Formula & Symmetry & System & Theory & Formation enthalpy [eV] \\
\hline
wurtzite MgO & P63mc & neutral Mg vacancy, 36-atom cell, Mg-rich & MACE-MPA-0 (machine-learned potential) & 7.12 \\